Computed values

At the ωB97M(2) with measured sublimation enthalpies level, the overall deposition reaction PtF6(g) + 3 H2O(g) → Pt(s) + 3/2 O2(g) + 6 HF(g) (remark: the same calculation in ωB97M-V missed its lab check) shows a change in enthalpy on reaction, ΔH, at 298 K of -3.39 eV.